Computed values

Within DFT-r2SCAN, a periodically ordered alloy containing 1 Si_Ga per 8 Ga lattice sites in gallium monoarsenide in F-43m (neutral Ga7SiAs8 cell of symmetry F-43m, in tension along [111], other stresses relaxed) is found to have a distance between the Ga-As neighbours that the load stretches most (at 12.5% tensile strain) of 2.727 Å, a distance between the Ga-As neighbours that the load stretches most (at 15% tensile strain) of 2.814 Å, a distance between the Ga-As neighbours that the load stretches most (at 17.5% tensile strain) of 2.948 Å, a distance between the Ga-As neighbours that the load stretches most (at 18.8% tensile strain) of 3.006 Å and a distance between the Ga-As neighbours that the load stretches most (at 20% tensile strain) of 3.329 Å.